[DFT-r2SCAN] rhombohedral Zn4S3Te (R3m), neutral Zn vacancy (V_Zn) (site 4 of 4), 32-atom cell: average outward movement of the atoms coordinating the defect site = -0.029 angstrom, maximum host-atom displacement Δr_max = 0.222 angstrom
[DFT-r2SCAN] orthorhombic Na2CdBr4 (Cmmm), neutral Cd-on-Na antisite defect (Cd_Na), 28-atom cell: calculated widest band gap in the vicinity of the Fermi level = 3.275 eV, calculated HOMO-LUMO gap = 0.000 eV
[DFT-r2SCAN] tetragonal Y3Te2Se (I4/mmm), (1 1 0) surface, 5.9 Å film: calculated electronic band gap = 0.00 eV
[DFT-HSE06] orthorhombic YAlC (Cmcm), (1 1 0) surface, 9.7 Å film (remark: doubtful: it includes the strain energy of another functional's geometry): surface energy γ = 2.23 J/m²